ZnInSbTe (R3m) | G₀W₀@HSE06 with spin-orbit coupling | signed inversion gap at the G0W0 level (negative when bands are inverted) 1.02 eV | lasting inversion energy from one-shot GW 1.02 eV
BiAlV3 (Pm) | r²SCAN+rVV10 | enthalpy of formation -0.14 eV per atom